We ran r2SCAN+SOC on MgLu2B6 (P6_3/mmc, hexagonal) (remark: doubtful: it includes the strain energy of another functional's geometry) and found that its energy relative to the P6/mmm ordering with 67% unlike pairs is 20.37 meV atom⁻¹.